Simulation summary

According to DFT (PBE), WZnZr (space group Imma) has a modulus of elasticity in shear of 69 GPa and a Young's modulus E of 180 GPa.
At the r²SCAN+rVV10 level, BrCLa (space group C2/m) shows a modulus of elasticity in shear of 15 GPa and a Young's modulus E of 38 GPa.